DFT results

Task: estimate the r2SCAN meta-GGA result for chlorine substituting for oxygen in amorphous In2O3 (charge +1, as a chloride ion, with Cl bonded to In at 2.42 Å, In at 2.72 Å, In at 2.75 Å) (remark: a learned potential made the glass).
Answer: harmonic wavenumber of the highest localised defect vibration (host immobilised) 308 cm⁻¹ and net charge on that Cl (Bader partitioning) -0.61 e

Task: estimate the r2SCAN-D4/SMD//B3LYP-D4 with no outer waters result for the aqueous conversion of [Pd(SO4)2(H2O)2]²⁻ (square planar, singlet, ligand bound by 2 sulfuryl O) to [Pd(SO4)2]²⁻ (square planar, singlet, ligand bound by 4 sulfuryl O) (balanced by liquid water; ligand, in any protonation state: sulfate) (remark: not checked against measurements).
Answer: standard Gibbs free energy change at 25 °C -5.2 kJ mol⁻¹

Q: What does HSE06 hybrid DFT give for the carbon–titanium complex (C_O–Ti_Hf) in m-HfO2 (charge -1, spin 1/2, on the O site with 4 Hf at a mean 2.20 Å, about C1 symmetry, nucleus: Ti with 6 O at 1.93 to 2.36 Å and 1 C at 1.98 Å, part of the defect, 1.98 Å from the atom with the most spin) (remark: transition-metal guests' couplings missed their lab check; this charge is never the stable one; much of the isotropic part may be the PAW potential's error; the orbital term is left out, and may be large)?
A: The isotropic HFCC of titanium-47 is 1.57 MHz.

Task: estimate the r2SCAN+rVV10 result for the etch step (*As)2(*AsF)GaF → the surface without it + GaF(g) (GaF leaving; once the site has reacted with 1 F2) on bare GaAs(110) (1.35 nm² cell).
Answer: ZPE correction to the reaction energy, separated products -0.06 eV

Task: estimate the r2SCAN-D4//ωB97X-D3(BJ) result for the gas-phase reaction NiCl2 + PH3 → Ni(PH2)Cl + HCl (remark: the same calculation in ωB97M-V missed its lab check on activation energies; the saddle lies below the separated products).
Answer: ΔH‡ (298 K, triplet path, vs. separated reactants) 62.1 kJ mol⁻¹

Task: estimate the r2SCAN meta-GGA result for the vacancy–oxygen complex (Vac_Ge–O_i) in Ge (overall spin moment 0 μB when the defect charge is 0, 1 μB when it is -1) (remark: depends on the cell's size; from an extrapolated curve; such barriers missed their lab check, and real ones can be far lower).
Answer: electron capture barrier Eb (classical, CCD, initial charge state q = 0) 0.16 eV and classical barrier for hole capture at charge state -1 (configuration-coordinate diagram) 0.04 eV

Q: What does rev-vdW-DF2 give for RuOF4 on Ru(0001) with 15.7 preadsorbed Zn atoms per nm² (supercell area of 1.02 nm²) (remark: an adsorbed state may be short-lived)?
A: The shortest F-Zn distance (adsorbate F, surface Zn) is 2.05 Å, the shortest O-Zn distance (adsorbate O, surface Zn) is 1.99 Å, the longest intra-adsorbate Ru-F bond length is 2.03 Å and the Ru–O bond length in the adsorbate is 1.92 Å.

Task: estimate the PBEsol ΔSCF on r2SCAN+rVV10 geometries result for a C atom (in C6H14N; bonded to 3 H and C; one of 4 alike) of the adsorbed product of the step SiH3(NiPr2) → SiH3* + NiPr2* on W(110), with half a layer of O in threefold hollows (2×1) (coverage 0.88 per nm²) (remark: its lab check passed, but had no case like this; the product may have lower forms).
Answer: C 1s core-level binding energy relative to EF (calibrated against one experimental peak) 284.34 eV

Q: What does HISS give for an O vacancy with added Cl near the interface of amorphous HfO2 on monolayer WS2 (at a depth of 1.1 Å in amorphous HfO2 from interface 1) (remark: one site in one model; shallow levels aren't counted)?
A: The charge state of lowest formation energy for EF from Ev to Ec of monolayer WS2 is 1 e.

Task: estimate the TASK result for N on Si's site near the interface of SiO2 on Si(001) (model 3) (Si side of interface 1, d = 3.9 Å) (remark: one site in one model; the same calculation in HSE06 missed its lab check).
Answer: ε(0/-1) − E_VBM, Si 0.51 eV

Task: estimate the rev-vdW-DF2 result for the band of the symmetric N-H stretch of hydrogen-bonded NH2 bonded to Si (mixed with the N-H stretch of weakly hydrogen-bonded NH bonded to two Si; one mode per cell) at the reacting site after the step N-H* + N-Hf(NH2)3* → (N)2Hf(NH2)2* + NH3 (earlier: HfCl4 binds at N-H and loses Cl as HCl, then NH3 replaces the grafted group's Cl with NH2, releasing HCl (three times)) on β-Si3N4(0001) with 6.0 NH2/nm² and 6.0 NH/nm² (1.5 nm² surface cell) (remark: such values missed their lab check in r2SCAN+rVV10; the product may have lower forms).
Answer: ω_harm 3311 cm⁻¹

Q: What does optB88-vdW//rev-vdW-DF2 give for bond cleavage in N2O* to yield N2* and O* on Mo(110) with an acetylacetonate adlayer of 2.3 ligands nm⁻² (1.75 nm² cell, acac: acetylacetonate) (remark: not checked against measurements; the layer rearranges into a higher form than its reference, and a lower one may exist; an adsorbed state may be short-lived; it may split as it lands; the layer has a lower arrangement that the search missed)?
A: The reaction energy with each species adsorbed separately is -2.69 eV.